DFT results

DFT-LDA gives RuN2 (Pnnm) (+4.5% uniaxial strain along [001]) (remark: doubtful: the average over energy may be far from the value at the Fermi level itself, and can even change the other way) a density of states within about 0.2 eV of the Fermi energy of 0.472 states/eV per atom.
DFT (PBEsol) gives tetragonal Pd$_{8}$Ga (I4/mmm) a density of states within about 0.2 eV of the Fermi energy of 1.102 states/eV per atom.
mBEEF gives cubic Pt$_{3}$Al (Pm$\bar{3}$m) (-2.25% uniaxial deformation along [111]) a density of states within about 0.2 eV of the Fermi energy of 0.560 states/eV per atom, an average Fermi velocity of 4.080 10⁵ m/s, a strain energy per atom of 8.628 meV atom⁻¹ and a uniaxial stress (tension positive) of -8.770 GPa.
HSEsol gives orthorhombic Mn$_{4}$GaAl (Cmmm) a density of states within about 0.2 eV of the Fermi energy of 0.590 states/eV per atom.
r²SCAN+D3(BJ) gives NbMoSe3Te (P3m1) (-2% biaxial strain in the (0001) plane) a density of states within about 0.2 eV of the Fermi energy of 0.524 states/eV per atom, a strain energy per atom of 11.07 meV atom⁻¹ and an average in-plane stress (tensile positive) of -4.055 GPa.
WC gives rhombohedral LaPd$_{2}$Sb (R$\bar{3}$m) a density of states within about 0.2 eV of the Fermi energy of 0.398 states/eV per atom and an average Fermi velocity of 6.144 10⁵ m/s.
BEEF-vdW gives Sr2Ni2Si5Ge (Amm2) (at 2 GPa) a density of states within about 0.2 eV of the Fermi energy of 0.323 states/eV per atom.
HSE06 hybrid DFT gives cubic Li$_{2}$AgSn (Fm$\bar{3}$m) a density of states within about 0.2 eV of the Fermi energy of 0.251 states/eV per atom and an average Fermi velocity of 11.93 10⁵ m/s.
WC gives Mg6Pd2Ga (P-3m1) a density of states within about 0.2 eV of the Fermi energy of 0.293 states/eV per atom.
r2SCAN meta-GGA gives monoclinic Nb$_{5}$Hf (C2/m) (at the lattice parameters of Nb$_{5}$V) a density of states within about 0.2 eV of the Fermi energy of 1.400 states/eV per atom.
HSE12s predicts that tetragonal RuO$_{2}$ (P4$_{2}$/mnm) (+1.5% uniaxial deformation along [100]) has a density of states within about 0.2 eV of the Fermi energy of 0.128 states/eV per atom, a strain energy per atom of 1.126 meV atom⁻¹ and a uniaxial stress (tension positive) of 2.408 GPa.
DFT (PBEsol) predicts that tetragonal CaRu$_{2}$Ge$_{2}$ (I4/mmm) has a density of states within about 0.2 eV of the Fermi energy of 0.476 states/eV per atom, a free-carrier plasma energy averaged over all directions of 3.121 eV, an ω$_{p}$ (basal plane) of 3.488 eV, a Drude plasma frequency for light polarized along c of 2.209 eV, a ⟨ρλ⟩ (orientational average) of 19.20 10⁻¹⁶ Ω m² and a basal-plane ρλ of 15.29 10⁻¹⁶ Ω m².